compound; symmetry; system; method; result
Rh2Y2Zn; C2/c, #15; (010) surface plane, 8.0 Å thick film; WC; mean density of states in a window of roughly ±0.2 eV centred on E_F 0.579 states/eV per atom
corundum-type V2O3; R-3c; (11-20) surface, 4.8 Å film; r2SCAN; "mean density of states in a window of roughly ±0.2 eV centred on E_F 0.256 states/eV per atom; degree of spin polarisation around E_F 100 %; largest single-site spin moment (m_max) 1.910 μB"